transition-state theory on optB88-vdW//r²SCAN+rVV10 predicts that the reaction O-H* + HfCp(OMe)3 → O-Hf(OMe)3* + CpH (HfCp(OMe)3 = (cyclopentadienyl)trimethoxohafnium) on m-ZrO₂(1̄11) hydroxylated with 4.5 bridging OH nm⁻² (1.33 nm² slab cell, gas phase at 10 Pa) (remark: r2SCAN+rVV10 missed its lab check on sticking probabilities) has a log10 of the reverse rate constant in s⁻¹ (250 °C) of 5.3 and a log10 of the reaction probability per collision (250 °C) of 0.0.

r²SCAN-D4//ωB97X-D3(BJ) predicts that the ligand redistribution Rh(CH₂CHCH₂)(CO)₂(g) + SiH₂Cl₂(g) → RhCl(CO)₂(g) + SiH₂ClCH₂CHCH₂(g) (remark: not checked against measurements) has a reaction enthalpy at 298 K of 117.3 kJ/mol.

LAK on r²SCAN geometries predicts that an O atom (bonded to 3 Ga and 1 Zn; to 2 Ga and 1 Zn without the defect; 2.13 Å from the defect) at an O vacancy holding one H (charge +1; as H on metal; the missing O was bonded to 3 Ga; nearest metals Ga at 1.8 Å, Ga at 2.0 Å, Ga at 2.3 Å, Zn at 3.2 Å and Ga at 3.3 Å) in amorphous Ga-Zn-O with Ga:Zn = 2:1 (remark: such values missed their lab check; a learned potential made the glass; the sign means little, as η is near 1) has a quadrupole coupling C_Q of ¹⁷O of 3.67 MHz.

r2SCAN meta-GGA predicts that an O atom (bonded to 1 In, 1 Ga and 1 Zn; 3.43 Å from the defect) at interstitial H (charge -1; as a hydroxyl; nearest metals Zn at 2.5 Å, Zn at 2.6 Å, Ga at 2.7 Å, Zn at 2.8 Å and Ga at 3.2 Å) in amorphous InGaZnO₄ quenched at 3 K/ps (remark: such values missed their lab check; a learned potential made the glass; metals trap two of the electrons, and in HSE06 such forms are almost never as stable as charge +1; includes a lasting rearrangement of the glass) has a quadrupole coupling C_Q of ¹⁷O of 4.91 MHz and a field-gradient asymmetry η of 0.27.

r²SCAN+rVV10 gives Ir_4 on clean α-MoO₃(010) (energetically best arrangement flat on the substrate) a shortest Ir-Ir distance within the cluster of 2.42 Å, a shortest distance to a surface O atom of 1.92 Å, a net Bader charge on the cluster of 1.66 e, a net Hirshfeld spin moment on the cluster of 0.0 μB and an adhesion energy against the free cluster frozen in this shape (positive if bound) of 8.31 eV.

transition-state theory with Eckart tunneling on r²SCAN-D4//ωB97X-D3(BJ) predicts that the ligand redistribution TaBr₅(g) + SiH₂Cl₂(g) → TaBr₄Cl(g) + SiH₂BrCl(g) (remark: not checked against measurements) has a log10 of the rate constant in cm³ molecule⁻¹ s⁻¹ (100 °C, high-pressure limit) of -25.1, a log10 of the rate constant in cm³ molecule⁻¹ s⁻¹ (200 °C, high-pressure limit) of -23.0, a log10 of the rate constant in cm³ molecule⁻¹ s⁻¹ (300 °C, high-pressure limit) of -21.6 and a log10 of the rate constant in cm³ molecule⁻¹ s⁻¹ (400 °C, high-pressure limit) of -20.6.

r²SCAN-D4//ωB97X-D3(BJ) gives the gas-phase dissociative electron attachment e⁻ + Si(SiH3) → Si⁻ + SiH3 (remark: not checked against measurements) a thermochemical threshold energy at 0 K of 0.89 eV.

CCSD(T) with measured sublimation enthalpies predicts that the reaction RuCp2(g) + CH3OH(g) → Ru(s) + 2 CpH(g) + HCHO(g) has a reaction enthalpy at 298 K of 1.45 eV.

r²SCAN + SOC + Boltzmann transport with a constant mean free path predicts that BaNi2P4 in Immm (r2SCAN structure, axes a < b < c) (remark: the same calculation in r2SCAN missed its lab check) has an ordinary weak-field Hall coefficient at 295 K (negative if electron-like) (field along a) of 3.25 ×10⁻¹⁰ m³/C, an ordinary weak-field Hall coefficient at 295 K (negative if electron-like) (field along b) of 7.02 ×10⁻¹⁰ m³/C, an ordinary weak-field Hall coefficient at 295 K (negative if electron-like) (field along c) of 2.92 ×10⁻¹⁰ m³/C and an ordinary weak-field Hall coefficient at 295 K (negative if electron-like) (averaged over directions) of 4.40 ×10⁻¹⁰ m³/C.

r²SCAN-D4//ωB97X-D3(BJ) gives the gas-phase dissociative ionization e⁻ + Ir(acac)(C4H6) → Ir(C4H6) + acac⁺ (rearranged) + 2 e⁻ (acac: acetylacetonato, ligand: butadiene) (remark: not checked against measurements) a thermochemical threshold energy at 0 K of 13.58 eV.

optB88-vdW//rev-vdW-DF2 predicts that the reaction Al(EtCp)Cl* → Al(EtCp)* + Cl* on Al/Ir-terminated IrAl(110) (remark: this method puts whole depositions too far uphill) has a reaction energy (each species adsorbed separately) of 0.49 eV.

r²SCAN ΔSCF on r²SCAN+rVV10 geometries predicts that a surface W atom (bonded to 10 W, and to 2 C and Ru of the adsorbate; level with the adsorbate-free surface's top heavy atom) beside reacted tricarbonyl(2,3-dimethylbutadiene)ruthenium (split into C8H10O2Ru (on W) and CO (on W)) on bare W(110) (coverage 0.88 per nm²) (remark: its lab check passed, but had no case like this; other products may be lower) has a core-level W 4f7/2 binding energy (from the Fermi level, calibrated to one measured line) of 31.21 eV, a core-level W 4f7/2 binding-energy shift (relative to the substrate's own line) of -0.18 eV, an initial-state part of the W 4f7/2 shift (relative to the substrate's own line) of -0.13 eV and a final-state (screening) part of the W 4f7/2 shift (relative to the substrate's own line) of -0.05 eV.

r²SCAN+rVV10 predicts that a substrate-free Hf₀.₅Zr₀.₅O₂ film 6 cation layers thick, cut parallel to the (001) plane of the monoclinic P21/c crystal (alternately stacked Hf and Zr planes, 2 Cl replacing one O at a coverage of 1 substitution(s) per 27 Å² cell on each face) (remark: not checked against measurements; the k-mesh can miss a band edge) has an ionisation energy (face with the higher vacuum level) of 8.43 eV, an ionisation energy (face with the lower vacuum level) of 8.02 eV, an electron affinity (face with the higher vacuum level) of 4.54 eV, an electron affinity (face with the lower vacuum level) of 4.13 eV and a theoretical band gap (counting any surface states) of 3.89 eV.

DFT-LDA predicts that a (111) superlattice of perovskite SrTiO3 and SrZrO3 (3 and 1 cation planes in turn, stress-free, space group P-1, pseudocubic axes a ≤ b ≤ c, single domain at 0 K and fixed strain) (remark: the same calculation in r2SCAN+rVV10 missed its lab check; omits the quantum motion that keeps real SrTiO3 non-polar) has a permittivity between fields of ±1 MV/cm (normal to the layers) of 106, a polarization induced by 1 MV/cm (normal to the layers) of 9.33 μC/cm² and an energy density stored at 1 MV/cm (normal to the layers) of 4.59 J/cm³.

RPBE//r²SCAN+rVV10 predicts that the etch step (*O)2SiF2 + CF4(g) → (*O)SiF3 + *OCF3 (CF4 breaking the Si-O back bond) on α-quartz SiO2(0001) with 9.7 F per nm² (1.44 nm² cell) (remark: r2SCAN+rVV10 missed its lab check on barriers) has an activation barrier (from the adsorbed state) of 4.49 eV, a transition-state energy (relative to the separated reactants) of 4.63 eV, a reverse barrier of 1.82 eV and an overall barrier (largest rise from any state to a later one) of 4.63 eV.

ωB97M-V//r²SCAN+rVV10 predicts that the ligand transfer F* + AlCl(CH3)2 → CH3* + AlFCl(CH3), which hands CH3 to a top Hf atom (originally bonded to 5 F and 3 O; already with 1 CH3 in place of as many F) on fluorinated (1̄11) surface of monoclinic HfO₂ with 18.3 F atoms per nm² (cell area 1.31 nm²) (remark: r2SCAN+rVV10 missed its lab check on barriers; a higher saddle may lie on the way; a lower path may exist; a surface atom is also pulled from its site; the barrier may be largely the molecule's release from another site; the product has a lower form; the starting surface has a lower form; the surface is metastable, as it has a lower form) has an overall barrier (largest rise from any state to a later one, desorption included) of 2.87 eV.

HSE06 hybrid DFT predicts that V_O near the a-HfO₂/a-In₃GaZn₂O₈ interface (0.0 Å into the amorphous HfO2 from interface 2, total charge +2, reaction: H in the O vacancy + H on a nearby anion → the vacancy + H2) (remark: one path at one site in one model; not checked against measurements) has a reverse barrier of 0.13 eV.

r²SCAN on r²SCAN+rVV10 geometries predicts that a surface Co atom (bonded to 9 Co, and to C of the adsorbate; level with the adsorbate-free surface's top heavy atom; one of 2 alike) beside reacted EtI (split into C2H5 (on Co) and I (on Co)) on clean Co(0001) surface (areal coverage of 1.19 per square nanometer) (remark: other products may be lower) has a Bader charge of Co (ground state) of 0.10 e, a Bader charge of Co (with the core hole, counting its charge) of -0.02 e, a local spin moment of Co (ground state) of 1.79 μB and a local spin moment of Co (with the core hole) of 0.47 μB.

r²SCAN+rVV10 predicts that the reaction Si-O + H2O → Si-OH + H-O of one molecule with one Si-O bond in organosilicate glass (SiCOH) with CH3/Si = 1 (Si₂₂C₂₂O₃₃H₆₆ model) (at one 1.62 Å bond picked for a low transition state, with the attacked Si bonded to 3 O and 1 C, and the leaving O to 2 Si at an angle of 152° to the bond, before the molecule comes) (remark: the glass is a bond-switching model) has a Bader charge of the attacked Si of 3.16 e and a Bader charge of the leaving O of -1.65 e.

CCSD(T)//ωB97X-D3(BJ) predicts that the ionizing collision of an electron with a free IrOBr₂ molecule producing IrOBr + Br⁺ + 2e (remark: not checked against measurements; some of this molecule's thresholds have a large triples correction; includes a large, rough spin-orbit shift; spin-contaminated) has a thermochemical threshold energy at 0 K of 14.10 eV.

r2SCAN meta-GGA predicts that wurtzite AlN with Zn on 16.7% of the cation sites and Ti on 16.7% of the cation sites ((0001) film at +2% biaxial strain, one quasi-random Al32Zn8Ti8N48 cell) (remark: not checked against measurements) has a static permittivity perpendicular to c (at fixed strain) of 10.40 and a static permittivity along c (at fixed strain) of 13.42.

LAK on r²SCAN geometries predicts that an O atom (bonded to 2 In and 1 Zn; 3.82 Å from the defect) at interstitial H (charge -1; as a hydroxyl; nearest metals Zn at 2.3 Å, Zn at 2.5 Å, In at 2.8 Å, In at 2.8 Å and Zn at 2.9 Å) in a-InGaZnO (In:Ga:Zn = 3:1:2) (remark: such values missed their lab check; a learned potential made the glass; it may ionize in a larger cell; metals trap two of the electrons, and in HSE06 such forms are almost never as stable as charge +1) has a quadrupole coupling C_Q of ¹⁷O of 4.76 MHz.

transition-state theory on rev-vdW-DF2//r²SCAN+rVV10 gives the reaction N-AlMe(OiPr)* + N → N-Al(OiPr)(CH2)* + NH (hydrogen abstraction by a radical; following N-H* + AlMe2(OiPr) → N-AlMe(OiPr)* + CH4; the grafted Al is bonded to one N and one NH2 of the surface) on (101̄0) surface of AlN with one NH₂ group on each outermost aluminum atom and one hydrogen atom on each outermost nitrogen atom (simulation cell of area 0.93 nm²) (remark: not checked against measurements; the products lie above the transition state) a log10 of the rate constant of crossing the barrier in s⁻¹ (from the adsorbed state, 300 °C) of 7.7 and a log10 of the rate constant of crossing the barrier in s⁻¹ (from the adsorbed state, 400 °C) of 8.5.

LAK with a full core hole on r²SCAN geometries gives an O atom (neighbours Ga at 1.91 Å (which has 3 O), Zn at 1.96 Å (4 O), Zn at 2.02 Å (4 O), Zn at 2.05 Å (4 O); 2.48 Å from the defect) at an O vacancy (charge 0; the missing O was bonded to 1 In, 1 Ga and 2 Zn; nearest metals Ga at 1.5 Å, In at 2.0 Å, Zn at 2.1 Å, Zn at 2.8 Å and Zn at 2.9 Å) in a-InGaZnO (In:Ga:Zn = 5:1:6) (broadening = 1 eV, energy calibrated to expt. ZnO peak) (remark: not checked against measurements; a learned potential made the glass) a peak cross-section of the O K-edge absorption (1st of 2 peaks) of 1.09 Mb and a peak cross-section of the O K-edge absorption (2nd of 2 peaks) of 0.38 Mb.